Simulation summary

TlC3H2Se [P-1, no. 2] by r2SCAN+SOC => largest principal value of the undoped σ/τ tensor at 900 K 0.0016 ×10¹⁸ per Ω m s, undoped conductivity-to-relaxation-time ratio in the second most conductive principal direction at 900 K 0.0015 ×10¹⁸ per Ω m s, relaxation-time-normalized conductivity at 900 K (undoped, third-highest principal value) 0.00033 ×10¹⁸ per Ω m s